In4V3ReO14 (R-3m) was studied in r2SCAN+U, where its computed Eg (direct) equals 0.62 eV. Within DFT (r2SCAN), Ca2Co3Ge4Si (Ibam) is found to have a mass density of 5.98 g/cm³, an energy relative to competing phases of 79 meV/atom, an atomization energy per atom of 4.24 eV atom⁻¹ and a N(EF) of 0.32 per eV per atom.